formula & symmetry & system & functional & remark & isotropic principal value of the elastic dipole (positive if it expands the crystal) (charge 0) [eV] \\
\hline
zinc-blende SiGe & F-43m & P on Ge's site next to interstitial F, an ordered alloy, in its lowest form at each charge & DFT-r2SCAN & not checked against measurements & 1.5 \\